Calculated properties

wurtzite AlN, B at the Al position neighboring interstitial H, charge -1, Cs symmetry, local vibrational mode: the highest of 5, mainly a stretch of B-H by HSE06 at r²SCAN's lattice → harmonic wavenumber 2439 cm-1